r2SCAN meta-GGA gives Ge substituting for B in GaAlBN3 (space group P21) (1 in 6) a net spin moment of the cell of 1 μB and a largest spin moment on one atom of 0.144 μB.

r2SCAN meta-GGA gives V substituting for Ti (site 2 of 2) in AgCrTiS4 (space group P2) (1 in 4) a net spin moment of the cell of 13 μB and a largest spin moment on one atom of 2.827 μB.

HSE06 hybrid DFT gives the Pb<sub>Se</sub><sup>0</sup> defect (next to 6 Sn) in Pb<sub>3</sub>Sn<sub>3</sub>S<sub>4</sub>Se<sub>2</sub> (space group P3m1) (36-atom cell) (remark: doubtful) a net spin moment of the cell of 0.000 μB.

optB88-vdW gives Mn substituting for Ta in TaS2 (space group R-3m) (1 in 8) (remark: doubtful) a net spin moment of the cell of 3.716 μB.